Simulation summary

compound & system & theory & remark & kB T² d ln k_des/dT for molecular desorption at 250 °C [eV] & log10 k_des (k_des in s⁻¹) for desorption of the intact molecule at 150 °C & log10 k_des (k_des in s⁻¹) for desorption of the intact molecule at 250 °C & log10 k_des (k_des in s⁻¹) for desorption of the intact molecule at 350 °C & log10 k_des (k_des in s⁻¹) for desorption of the intact molecule at 450 °C \\
\hline
a-SiO2 with an OH site density of 4.1 sites/nm² & NH3 adsorbed on a full inhibitor layer of (dimethylamino)trimethylsilane (bound by SiMe3(NMe2) + H* → SiC3H9* + C2H7N; 2.8 per nm²), slab cell with a surface area of 1.45 nm² & transition-state theory on ωB97M-V//r²SCAN+rVV10 & r2SCAN+rVV10 missed its lab check on layers' densities and losses; one patch of a glass that a learned potential made; the slab has a lower form & 0.25 & 12.0 & 12.5 & 12.9 & 13.2 \\